Computed values

In experiments on the interface of SrHfO3 with Ge, the valence band offset is 3.27 eV (Ge's edge is the higher). Calculations on a SrHfO3(010) [Pnma]/Ge(100) [Fd-3m] junction with r2SCAN+rVV10 with HSE06 band edges yield a valence band offset (SrHfO3 relative to Ge) of -3.52 eV and a conduction band offset (SrHfO3 relative to Ge) of 1.55 eV.
With r2SCAN+rVV10 with HSE06 band edges, we obtain for a CdCl2(0001) [R-3m]/ZnSe(111)A [F-43m] junction a valence band offset (CdCl2 relative to ZnSe) of -3.69 eV and a conduction band offset (CdCl2 relative to ZnSe) of -1.17 eV.
With r2SCAN+rVV10 with HSE06 band edges, we obtain for Fm-3m LiCl(100) on Fm-3m Na2Te(111) a valence band offset (LiCl relative to Na2Te) of -3.18 eV and a conduction band offset (LiCl relative to Na2Te) of 2.00 eV.
Calculations on a CaTe(100) [Fm-3m]/Ca4P2O(001) [I4/mmm] junction, lattice match 2 with r2SCAN+rVV10 with HSE06 band edges yield a valence band offset (CaTe relative to Ca4P2O) of -0.338 eV and a conduction band offset (CaTe relative to Ca4P2O) of -0.350 eV.
With r2SCAN+rVV10 with HSE06 band edges, we obtain for a ZnO(10-10) [P63mc]/InTaO4(010) [P2/c] junction a valence band offset (ZnO relative to InTaO4) of 1.30 eV and a conduction band offset (ZnO relative to InTaO4) of -1.53 eV.
With r2SCAN+rVV10 with HSE06 band edges, we obtain for a SrTiO3(100) [Pm-3m]/BaZrO3(100) [Pm-3m] junction a valence band offset (SrTiO3 relative to BaZrO3) of 0.573 eV and a conduction band offset (SrTiO3 relative to BaZrO3) of -0.771 eV.
Calculations on Fm-3m BaO(100) on P63/mmc WS2(0001) with r2SCAN+rVV10 with HSE06 band edges yield a valence band offset (BaO relative to WS2) of 0.311 eV and a conduction band offset (BaO relative to WS2) of 2.03 eV.
Calculations on a ZnS(110) [F-43m]/AlNbO4(110) [C2/m] junction with r2SCAN+rVV10 with HSE06 band edges yield a valence band offset (ZnS relative to AlNbO4) of 2.63 eV and a conduction band offset (ZnS relative to AlNbO4) of 0.921 eV.
Calculations on an YOF(01-12) [R-3m]/TiO2(101) [I41/amd] junction, lattice match 2 with r2SCAN+rVV10 with HSE06 band edges yield a valence band offset (YOF relative to TiO2) of -0.243 eV and a conduction band offset (YOF relative to TiO2) of 2.82 eV.
Calculations on a MgBr2(0001) [P-3m1]/Si3Ge(210) [P-4m2] [diamond structure (310)] junction with r2SCAN+rVV10 with HSE06 band edges yield a valence band offset (MgBr2 relative to Si3Ge) of -3.05 eV and a conduction band offset (MgBr2 relative to Si3Ge) of 1.58 eV.
Calculations on a MoSe2(0001) [P63/mmc]/WS2(0001) [P63/mmc] junction with r2SCAN+rVV10 with HSE06 band edges yield a valence band offset (MoSe2 relative to WS2) of 0.261 eV and a conduction band offset (MoSe2 relative to WS2) of 0.159 eV.
Calculations on a MgO(100) [Fm-3m]/SrZn2As2(0001) [P-3m1] junction, lattice match 2 with r2SCAN+rVV10 with HSE06 band edges yield a valence band offset (MgO relative to SrZn2As2) of -3.18 eV and a conduction band offset (MgO relative to SrZn2As2) of 2.42 eV.
With r2SCAN+rVV10 with HSE06 band edges, we obtain for P42/mnm TiO2(100) on I4/mmm Ba2ZrO4(001) a valence band offset (TiO2 relative to Ba2ZrO4) of -2.21 eV and a conduction band offset (TiO2 relative to Ba2ZrO4) of -3.45 eV.
With r2SCAN+rVV10 with HSE06 band edges, we obtain for a MgF2(110) [P42/mnm]/HgF2(111) [Fm-3m] junction a valence band offset (MgF2 relative to HgF2) of -1.96 eV and a conduction band offset (MgF2 relative to HgF2) of 5.18 eV.
Calculations on a La4Ti3O12(10-14) [R-3]/ZnSe(100) [F-43m] junction with r2SCAN+rVV10 with HSE06 band edges yield a valence band offset (La4Ti3O12 relative to ZnSe) of -2.51 eV and a conduction band offset (La4Ti3O12 relative to ZnSe) of -0.352 eV.
With r2SCAN+rVV10 with HSE06 band edges, we obtain for a KI(100) [Fm-3m]/ZnO(10-10) [P63mc] junction a valence band offset (KI relative to ZnO) of -0.245 eV and a conduction band offset (KI relative to ZnO) of 1.94 eV.